Q: What does HSE06@PBE give for a 2D sheet of Sb2SeTe2 (biaxial strain ε_∥ = +2%) (remark: doubtful)?
A: The conduction band minimum below the vacuum level is 4.3 eV.

Task: estimate the MS2 result for a sheet of PtSSe (+2% biaxial strain in its plane) (remark: doubtful).
Answer: conduction band minimum below the vacuum level 4.9 eV

Task: estimate the DFT-PBEsol result for a 2D sheet of indium telluride InTe.
Answer: conduction band minimum below the vacuum level 3.8 eV

Q: What does WC give for a sheet of SnSe (+2% biaxial strain in its plane)?
A: The conduction band minimum below the vacuum level is 3.7 eV.

Task: estimate the DFT-r2SCAN result for a 2D sheet of hafnium molybdenum sulfide HfMoS4 (biaxial strain ε_∥ = +2.25%).
Answer: conduction band minimum below the vacuum level 6.4 eV

Task: estimate the HSE06@PBE result for a 2D sheet of indium aluminum gallium selenide In3AlGa2Se6 (biaxial strain ε_∥ = +4.8%) (remark: doubtful).
Answer: conduction band minimum below the vacuum level 4.6 eV

Task: estimate the DFT-PBEsol result for a sheet of PbBi2Te4.
Answer: conduction band minimum below the vacuum level 4.4 eV

Task: estimate the DFT-PBE result for a 2D sheet of As2S3.
Answer: conduction band minimum below the vacuum level 3.8 eV

Q: What does MS2 give for a 2D sheet of tungsten molybdenum oxide WMoO6 (biaxial strain ε_∥ = +1.6%) (remark: doubtful)?
A: The conduction band minimum below the vacuum level is 6.7 eV.

Q: What does HSE06@PBE give for a 2D sheet of Bi3Sb3SeS2Te6 (biaxial strain ε_∥ = +1.6%) (remark: doubtful)?
A: The conduction band minimum below the vacuum level is 4.0 eV.

Q: What does DFT (LDA) give for a 2D sheet of hafnium zirconium sulfide HfZrS4 (biaxial strain ε_∥ = +1%)?
A: The conduction band minimum below the vacuum level is 5.5 eV.

Q: What does DFT-PBEsol give for a 2D sheet of Sb2S3?
A: The conduction band minimum below the vacuum level is 4.3 eV.